formula	symmetry	theory	shortest distance between zirconium and a neighbouring atom [angstrom]
HfZrO4	P21/c	DFT-PBE	2.112